Simulation summary

1. MnHfBr6 (space group R3): HSE06 hybrid DFT calculated least direct gap 3.85 eV
2. Li2NiW2O8 (space group P-1): r2SCAN+U energy of a vacancy of O in a face 4.65 eV
3. RbErS2 (space group R-3m): r2SCAN+rVV10 bulk modulus 51 GPa
4. Np2Ru3Ge (space group R-3m): r2SCAN meta-GGA formation energy -0.48 eV per atom